| Formula | Symmetry | Theory | Volume [Å3/atom] |
|---|---|---|---|
| Pt3Ga2GeSi3 | Imm2, no. 44 | DFT-r2SCAN | 16.7 |
| Ba4CuScHf2O9Te | P4/nmm, no. 129 | DFT-r2SCAN | 16.6 |